{"compound": "ordered In0.2Ga0.6Al0.2Sb", "space_group": "No. 160", "system": "-1% biaxial strain in the (0001) plane", "method": "GGA-PBEsol", "wavenumber of the lowest-lying optical phonon at the Brillouin zone centre (negative if imaginary) [1/cm]": 28.25}